1. orthorhombic Cs2KRbSeS (space group I212121, No. 24): AM05 (remark: doubtful: it includes the strain energy of another functional's geometry) mixing enthalpy with respect to P-4m2 Cs2KRbS2 and P-4m2 Cs2KRbSe2 2.061 meV/atom
2. orthorhombic Cs4K2Rb2Se3S (space group Fmm2, No. 42): r2SCAN+rVV10+SOC (remark: doubtful: it includes the strain energy of another functional's geometry) mixing enthalpy with respect to P-4m2 Cs2KRbS2 and P-4m2 Cs2KRbSe2 1.514 meV/atom